1. LaCoPdP2 in P4/nmm: DFT (r2SCAN) energy of formation -1.1 eV/atom
2. KLi2LaI6 in R3: DFT (PBEsol) energy of formation -1.5 eV/atom
3. CaRhBi2 in P4/nmm: hybrid DFT (HSE06) (remark: doubtful: it includes the strain energy of another functional's geometry) energy of formation -0.6 eV/atom
4. Ca2MgAg3 in P-3m1: r2SCAN+rVV10 energy of formation -0.2 eV/atom
5. Ba3SrCa2O6 in P-62m: DFT (r2SCAN) energy of formation -2.9 eV/atom
6. RuTlTeO6 in P312: hybrid DFT (HSE06) (remark: doubtful: it includes the strain energy of another functional's geometry) energy of formation -0.8 eV/atom
7. CsKNa2Te2 in P-3m1: WC (remark: doubtful: it includes the strain energy of another functional's geometry) energy of formation -1.1 eV/atom
8. Y6Al2C in Fm-3m: hybrid DFT (HSE06) (remark: doubtful: it includes the strain energy of another functional's geometry) energy of formation -0.4 eV/atom
9. Hf5NbRh4 in P4/mmm: MACE-MPA-0 (machine-learned potential) energy of formation -0.7 eV/atom
10. Si4GeSn3 in P3m1: DFT (LDA) (remark: doubtful: it includes the strain energy of another functional's geometry) energy of formation 0.1 eV/atom
11. TaWSe4 in Pmma, 2D sheet, 1 ML: r2SCAN+rVV10 energy of formation -0.7 eV/atom
12. Sc8AsP3Sb4 in I4/mmm: hybrid DFT (HSE06) energy of formation -1.3 eV/atom
13. Sc6ZnBi2 in P-62m: DFT (LDA) (remark: doubtful: it includes the strain energy of another functional's geometry) energy of formation -0.5 eV/atom
14. TiSe2 in P63/mmc: r2SCAN+D3(BJ) energy of formation -1.2 eV/atom
15. K2CdGeSe3S in Cm: PBEsol+D3(BJ) (remark: doubtful: it includes the strain energy of another functional's geometry) energy of formation -0.9 eV/atom
16. Cd5S2Se3 in Cm: DFT (r2SCAN) energy of formation -0.8 eV/atom
17. BeZn2TeSe2 in Cm: hybrid DFT (HSE06) energy of formation -0.7 eV/atom
18. BaSr in P-3m1: DFT (PBEsol) energy of formation 0.0 eV/atom
19. CsRbH2Br3Cl in C2: DFT (r2SCAN) energy of formation -1.3 eV/atom
20. SrCaCu2P2 in P-3m1: DFT (PBEsol) energy of formation -0.9 eV/atom
21. Ag4ZnCdSi2S4Se4 in P1: MACE-MPA-0 (machine-learned potential) energy of formation -0.4 eV/atom
22. Ba4HfSn2RuO12 in R-3m: MACE-MPA-0 (machine-learned potential) energy of formation -2.5 eV/atom
23. NaSr4Ta3O12 in Im-3m: MACE-MPA-0 (machine-learned potential) energy of formation -3.0 eV/atom
24. In2GaN3 in P-3m1: SevenNet-0 (machine-learned potential) energy of formation 0.2 eV/atom